Relaxed structures from a DFT study of these cases:
- the reaction FeI* + Cl* + HI(g) → FeI2* + HCl(g) at a top Fe atom (originally bonded to 5 Cl) on FeCl2(10-14)
- the reaction FeI2* → Fe vacancy + FeI2(g) at a top Fe atom (originally bonded to 5 Cl) on FeCl2(10-14)
- the reaction Fe* + 2 Cl* → Fe vacancy + FeCl2(g) at a top Fe atom (originally bonded to 5 Cl) on FeCl2(10-14)
- the reaction Fe* + 2 Cl* + 2 HI(g) → Fe vacancy + FeI2(g) + 2 HCl(g) at a top Fe atom (originally bonded to 5 Cl) on FeCl2(10-14)
- the etch reaction FeCl2(s) + 2 HI(g) → FeI2(g) + 2 HCl(g) of bulk FeCl2 (C2/m)
- a top Fe atom (originally bonded to 5 Cl) carrying 1 I (the surface has 1 Cl fewer) on FeCl2(10-14)
- a top Fe atom (originally bonded to 5 Cl) carrying 2 I (the surface has 2 Cl fewer) on FeCl2(10-14)

They can include metastable forms and reference structures, such as a clean host or a free molecule. Learned potentials proposed many of the starting structures, and made any amorphous part.

A slab (Cl46Fe24I2, net moment 96 μB), relaxed in r2SCAN+rVV10 with the first 18 atoms held:
72
Lattice="12.7054 0 0 4.7494 11.7843 0 0 0 27.5" pbc="T T F"
Cl 12.694 0.236 6
Cl 2.897 2.197 6.006
Cl 5.807 4.163 6.002
Cl 8.714 6.128 6.001
Cl 11.624 8.093 6
Cl 14.535 10.052 6.007
Cl 7.803 0.85 6.391
Cl 10.709 2.814 6.392
Cl 13.62 4.779 6.391
Cl 3.822 6.742 6.392
Cl 6.731 8.708 6.392
Cl 9.64 10.672 6.392
Fe 10.369 0.434 6.54
Fe 13.275 2.403 6.539
Fe 3.48 4.364 6.538
Fe 6.388 6.33 6.539
Fe 9.296 8.295 6.538
Fe 12.207 10.258 6.539
Cl 10.179 0.477 8.921
Fe 7.795 0.957 8.861
Cl 5.41 1.405 8.9
Cl 13.085 2.445 8.921
Fe 10.698 2.919 8.861
Cl 8.314 3.372 8.88
Cl 3.285 4.412 8.917
Fe 13.602 4.888 8.856
Cl 11.219 5.334 8.885
Cl 6.183 6.391 8.92
Fe 3.797 6.855 8.874
Cl 14.132 7.309 8.899
Cl 9.107 8.337 8.92
Fe 6.728 8.825 8.861
Cl 4.33 9.282 8.926
Cl 12.01 10.304 8.922
Fe 9.622 10.777 8.877
Cl 7.25 11.224 8.952
Cl 10.689 2.978 11.347
Cl 5.801 3.837 11.314
Cl 13.603 4.952 11.34
Cl 8.711 5.795 11.326
Cl 11.607 7.743 11.338
Cl 7.81 1.028 11.356
Fe 5.383 1.436 11.392
Cl 2.925 1.824 11.373
Fe 8.255 3.413 11.375
Fe 11.165 5.357 11.384
Cl 3.793 6.878 11.368
Fe 14.064 7.332 11.405
Cl 6.709 8.876 11.368
Fe 4.264 9.238 11.393
Cl 14.517 9.711 11.385
Cl 9.649 10.833 11.381
Cl 4.751 11.7 11.421
Fe 7.215 11.244 11.522
Fe 12.696 0.158 13.749
Fe 5.818 4.036 13.696
Fe 8.723 5.946 13.716
Fe 11.636 7.845 13.721
Cl 5.343 1.56 13.849
Fe 2.933 2.082 13.759
Cl 11.073 5.354 13.846
Cl 4.116 9.309 13.834
Fe 14.491 9.862 13.808
Cl 8.166 3.485 13.853
Cl 13.963 7.324 13.882
Cl 13.368 2.448 13.98
Cl 6.488 6.276 14.21
Cl 12.228 10.107 14.216
Cl 3.607 4.294 14.319
I 7.249 11.158 14.346
Cl 9.432 8.123 14.353
I 10.354 0.489 14.894

A slab (Cl46Fe24I2, net moment 96 μB), relaxed in r2SCAN+rVV10 with the first 18 atoms held:
72
Lattice="12.7054 0 0 4.7494 11.7843 0 0 0 27.5" pbc="T T F"
Cl 12.694 0.236 6
Cl 2.897 2.197 6.006
Cl 5.807 4.163 6.002
Cl 8.714 6.128 6.001
Cl 11.624 8.093 6
Cl 14.535 10.052 6.007
Cl 7.803 0.85 6.391
Cl 10.709 2.814 6.392
Cl 13.62 4.779 6.391
Cl 3.822 6.742 6.392
Cl 6.731 8.708 6.392
Cl 9.64 10.672 6.392
Fe 10.369 0.434 6.54
Fe 13.275 2.403 6.539
Fe 3.48 4.364 6.538
Fe 6.388 6.33 6.539
Fe 9.296 8.295 6.538
Fe 12.207 10.258 6.539
Cl 10.188 0.465 8.924
Fe 7.806 0.944 8.853
Cl 5.414 1.392 8.91
Cl 13.103 2.429 8.922
Fe 10.719 2.904 8.852
Cl 8.322 3.358 8.897
Cl 3.29 4.412 8.92
Fe 13.61 4.876 8.859
Cl 11.237 5.317 8.905
Cl 6.211 6.368 8.918
Fe 3.838 6.844 8.858
Cl 9.113 8.336 8.915
Fe 6.726 8.814 8.874
Cl 4.335 9.256 8.941
Cl 12.025 10.293 8.92
Fe 9.64 10.767 8.858
Cl 7.241 11.221 8.944
Cl 14.153 7.302 8.952
Cl 3.005 1.929 11.343
Cl 10.684 2.976 11.343
Cl 5.907 3.903 11.339
Cl 8.822 5.857 11.346
Cl 11.683 7.811 11.326
Cl 7.774 1.011 11.351
Fe 5.383 1.464 11.419
Fe 8.287 3.42 11.388
Cl 13.577 4.921 11.365
Fe 11.204 5.4 11.432
Cl 3.833 6.884 11.371
Fe 14.104 7.341 11.444
Cl 6.733 8.857 11.363
Fe 4.311 9.243 11.446
Cl 9.619 10.837 11.367
Cl 14.609 9.762 11.472
Fe 7.228 11.267 11.451
Cl 4.811 11.679 11.479
Fe 2.921 2.026 13.722
Fe 5.796 3.934 13.721
Fe 8.658 5.908 13.732
Fe 11.529 7.773 13.686
Cl 8.291 3.52 13.847
Cl 14.007 7.31 13.844
Fe 12.681 0.143 13.886
Cl 5.429 1.561 13.889
Cl 11.151 5.417 13.906
Fe 14.418 9.788 13.864
Cl 7.288 11.446 13.916
Cl 13.317 2.328 14.228
Cl 12.1 9.974 14.222
Cl 3.484 4.192 14.263
Cl 9.228 8.068 14.276
I 4.4 9.206 14.315
Cl 6.368 6.076 14.364
I 10.164 0.489 14.741

A slab (Cl46Fe24I2, net moment 96 μB), relaxed in r2SCAN+rVV10 with the first 18 atoms held:
72
Lattice="12.7054 0 0 4.7494 11.7843 0 0 0 27.5" pbc="T T F"
Cl 12.694 0.236 6
Cl 2.897 2.197 6.006
Cl 5.807 4.163 6.002
Cl 8.714 6.128 6.001
Cl 11.624 8.093 6
Cl 14.535 10.052 6.007
Cl 7.803 0.85 6.391
Cl 10.709 2.814 6.392
Cl 13.62 4.779 6.391
Cl 3.822 6.742 6.392
Cl 6.731 8.708 6.392
Cl 9.64 10.672 6.392
Fe 10.369 0.434 6.54
Fe 13.275 2.403 6.539
Fe 3.48 4.364 6.538
Fe 6.388 6.33 6.539
Fe 9.296 8.295 6.538
Fe 12.207 10.258 6.539
Cl 10.177 0.479 8.921
Fe 7.79 0.959 8.859
Cl 5.401 1.412 8.921
Cl 13.088 2.439 8.923
Fe 10.701 2.917 8.86
Cl 8.318 3.372 8.887
Cl 3.289 4.407 8.921
Fe 13.612 4.88 8.856
Cl 11.225 5.335 8.879
Cl 6.189 6.381 8.918
Fe 3.805 6.854 8.864
Cl 14.13 7.298 8.889
Cl 9.1 8.346 8.92
Fe 6.714 8.824 8.867
Cl 4.334 9.274 8.919
Cl 12.006 10.309 8.919
Fe 9.617 10.785 8.876
Cl 7.243 11.237 8.96
Cl 10.701 2.979 11.348
Cl 5.815 3.83 11.333
Cl 13.604 4.944 11.344
Cl 8.712 5.789 11.324
Cl 11.609 7.751 11.333
Cl 14.516 9.704 11.333
Cl 7.806 1.026 11.358
Fe 5.371 1.439 11.42
Fe 8.268 3.403 11.384
Fe 11.168 5.361 11.359
Cl 3.798 6.901 11.361
Fe 14.067 7.325 11.389
Cl 6.713 8.86 11.364
Fe 4.272 9.276 11.42
Cl 9.652 10.838 11.378
Cl 2.901 1.834 11.468
Fe 7.215 11.234 11.497
Cl 4.753 11.664 11.455
Fe 5.897 4.027 13.708
Fe 8.743 5.98 13.711
Fe 11.637 7.887 13.717
Fe 14.483 9.844 13.717
Fe 12.607 0.016 13.845
Cl 11.074 5.401 13.827
Cl 5.38 1.529 13.889
Fe 3.02 2.074 13.856
Cl 8.221 3.474 13.869
Cl 13.962 7.332 13.871
Cl 4.098 9.269 13.896
Cl 6.524 6.288 14.215
Cl 12.26 10.137 14.233
Cl 10.352 0.291 14.26
Cl 3.702 4.327 14.308
I 7.246 11.087 14.31
Cl 9.45 8.15 14.389
I 13.236 2.543 14.63

A molecule (FeI2, net moment 4 μB), relaxed in r2SCAN+rVV10:
3
FeI2
Fe 0 0.003 0.001
I 2.319 -0.32 0.73
I -2.319 0.317 -0.732
